DFT results

KInTi2O6 (C2/c, #15) / HSE / calculated least direct gap 5.48 eV / calculated band gap with spin-orbit coupling 5.44 eV
Li6NClF2 (C2/m, #12) / HSE / calculated least direct gap 3.05 eV / calculated band gap with spin-orbit coupling 3.04 eV
V2OF4 (C2/c, #15) / r²SCAN+U / calculated least direct gap 1.40 eV
CaYCuS3 (P21/m) / HSE / calculated least direct gap 1.57 eV / calculated band gap with spin-orbit coupling 1.56 eV
Rb3PmEr2S6 (C2/m) / HSE (remark: 4f levels left out) / calculated least direct gap 3.57 eV
Fr2CuNbS4 (Fddd, #70) / r²SCAN+rVV10 / calculated least direct gap 2.33 eV / calculated band gap with spin-orbit coupling 1.90 eV / calculated least direct gap with spin-orbit coupling 2.32 eV
CoNb2S4 (Pnnm, #58) / HSE / calculated least direct gap 0.33 eV
LuMg2Cr3S8 (R-3m, #166) / r²SCAN / calculated least direct gap 1.86 eV
K3CeAc3O8 (R-3m, #166) / HSE / calculated least direct gap 4.33 eV / calculated band gap with spin-orbit coupling 3.90 eV / calculated least direct gap with spin-orbit coupling 3.94 eV
C26H28CdN4O8 (P-1) / HSE / calculated least direct gap 3.68 eV / calculated band gap with spin-orbit coupling 3.68 eV
K2Ag2SrCl6 (C2/m) / HSE / calculated least direct gap 4.51 eV / calculated band gap with spin-orbit coupling 4.38 eV
C7H5Br2NS (P2_1/c, #14) / HSE / calculated least direct gap 3.82 eV / calculated band gap with spin-orbit coupling 3.81 eV
C5H8S2 (P2_1/c, #14) / HSE / calculated least direct gap 4.94 eV / calculated band gap with spin-orbit coupling 4.84 eV
Ra3Am2O7 (I4/mmm, #139) / HSE / calculated least direct gap 1.83 eV
Bi4SnS7 (P21/m) / HSE / calculated least direct gap 1.35 eV / calculated band gap with spin-orbit coupling 0.78 eV / calculated least direct gap with spin-orbit coupling 0.96 eV
K2ZnSbH (P2_1/m, #11) / HSE / calculated least direct gap 2.41 eV / calculated band gap with spin-orbit coupling 2.31 eV / calculated least direct gap with spin-orbit coupling 2.36 eV
RaWF6 (C2/m, #12) / HSE / calculated least direct gap 2.25 eV
NpI3Br (Cmcm, #63) / HSE / calculated least direct gap 1.93 eV
Li3Al2RhO6 (C2/m, #12) / HSE / calculated least direct gap 4.58 eV / calculated band gap with spin-orbit coupling 4.43 eV
Li2GaAlSi2O8·2H2O (P2_1, #4) / HSE / calculated least direct gap 6.47 eV / calculated band gap with spin-orbit coupling 6.41 eV
CuNi2F6 (P4_2/mnm, #136) / HSE / calculated least direct gap 4.15 eV
Cs2PoBr6 (Fm-3m, #225) / HSE / calculated least direct gap 3.44 eV / calculated band gap with spin-orbit coupling 2.35 eV / calculated least direct gap with spin-orbit coupling 2.68 eV
CuCo4AlSe8 (F-43m) / HSE / calculated least direct gap 1.86 eV / calculated band gap with spin-orbit coupling 0.96 eV / calculated least direct gap with spin-orbit coupling 1.75 eV
Ba2CaMoO6 (C2/m, #12) / HSE / calculated least direct gap 3.55 eV / calculated band gap with spin-orbit coupling 3.53 eV